Calculated properties

1. bismuth- and potassium-codoped perovskite SrHfO3, 1 Bi and 1 K for Sr per 8 formula units, lowest-energy ordering sampled, stress-free Pm structure, pseudocubic axes labeled so that a ≤ b ≤ c: DFT (LDA) (remark: not checked against measurements; includes local shifts around the defects) average polar displacement of Hf along a 0.000 Å, polar displacement parallel to b averaged over hafnium sites 0.006 Å, average polar displacement of Hf along c 0.020 Å